| Compound | Method | Remark | Energy change of the surface reaction, each species adsorbed on its own [eV] |
|---|---|---|---|
| elementary step CCHCHC(O)CHC* + * → CHCHC* + CCHCO* on Ru(10-15) | rev-vdW-DF2 | not checked against measurements | -0.38 |